Simulation summary

RbOH·H2O (space group Cmc21) was studied in r²SCAN+D3, where its density ρ equals 2.98 g/cm³ and its signed distance to the hull of all other phases (positive above) equals -48 meV/atom.
Dy3Mg13 (space group Im-3m, No. 229) was studied in PBE, where its cell volume per atom equals 25 Å³ per atom.
Li2EuSiO4 (space group P3121, No. 152) was studied in r²SCAN, where its maximum local magnetic moment equals 6.77 Bohr magnetons, its magnetization equals 0.91 T and its energy of the lowest non-ferromagnetic order relative to the ferromagnetic state equals 1 meV per magnetic atom.
Within HSE06, Li3SbO4 (space group C2/c, No. 15) is found to have a calculated energy band gap of 4.8 eV.
Ta2NbPN (space group Cmcm) was studied in r²SCAN, where its density ρ equals 12.16 g/cm³, its cohesion energy equals 7.05 eV per atom and its density of states at the Fermi level equals 0.35 per eV per atom.
MnVO4 (space group I-4m2, No. 119) was studied in r²SCAN+U, where its maximum local magnetic moment equals 3.10 Bohr magnetons, its magnetization equals 0.73 T, its abs((N_↑ − N_↓)/(N_↑ + N_↓)) at EF equals 100 % and its energy of the lowest non-ferromagnetic order relative to the ferromagnetic state equals 28.6 meV per magnetic atom.
Within r²SCAN+U, spinel CoFe2O4 is found to have a cell volume per atom of 11 Å³ per atom.
PdCl2 (space group P-3m1) was studied in r²SCAN+rVV10, where its formation energy from the elements equals -0.6 eV per atom. Measurements on PdCl2 (phase not stated) find a formation enthalpy of -41 kcal/mol, or -0.593 eV/atom (298 K).